Calculated properties

Crystal & Symmetry & System & Theory & Remark & Result \\
\hline
β-gallia & C2/m & native gallium interstitial complexed with nitrogen replacing oxygen, charge 0, on the O site with 3 Ga at 1.84 to 1.94 Å, atom: N with 4 Ga at 1.88 to 1.98 Å, part of the defect & r2SCAN ΔSCF & such values missed their lab check & N 1s core-level binding energy shift relative to substitutional N on the O site in charge state -1 1.17 eV; initial-state component of the N 1s XPS chemical shift, referenced to nitrogen substituting for oxygen in the -1 charge state 1.15 eV; core-hole screening contribution to the N 1s binding-energy shift with respect to substitutional N_O with charge -1 0.02 eV \\
c-silicon & - & titanium substitutional, charge -1, spin 1/2, about D2d symmetry, nucleus: Si with 4 Si at 2.34 to 2.36 Å, 5.98 Å from the atom with the most spin, mean of 8 alike & DD-PBE0 on HSE06 geometries & sensitive to the k-mesh & Voronoi spin population of the atom 0.004 electrons \\